First-principles data

Calculations on orthorhombic GeS in Pnma with rev-vdW-DF2 yield an energy of formation of -0.34 eV per atom. Experiment gives it a formation enthalpy of -69 kJ/mol (298 K). Calculations on Fe4MnGe6(111) in C2 with r2SCAN yield a surface energy of 1.16 J/m². With r2SCAN, we obtain for ZnTaO3 in P-1 a density of 7.14 g/cm³, an energy above competing phases of 122 meV/atom and a cohesive energy of 5.98 eV/atom. With r2SCAN, we obtain for potassium beryllium phosphate in Pna21 a net moment of 0.00 μB per atom.